DFT results

| formula | symmetry | system | method | average nearest-neighbor distance [Å] | film thickness t from the outermost nuclear positions [Å] | shortest nearest-neighbor distance [Å] |
|---|---|---|---|---|---|---|
| Sr3Ti2O6 | #139 | (101) surface plane, 7.6 Å film | r²SCAN | 2.074 | 7.194 | 1.787 |